We ran r2SCAN meta-GGA on a Br substitutional on F in CaF2 (No. 225) and found that its distance from the Br atom to its nearest neighbour, F (charge +2) is 1.97 Å, its displacement of the Br atom from the lattice site (charge +2) is 0.19 Å, its distance from the Br atom to its nearest neighbour, F (charge +1) is 2.49 Å, its displacement of the Br atom from the lattice site (charge +1) is 0.00 Å, its distance from the Br atom to its nearest neighbour, Ca (charge 0) is 2.61 Å and its displacement of the Br atom from the lattice site (charge 0) is 0.01 Å.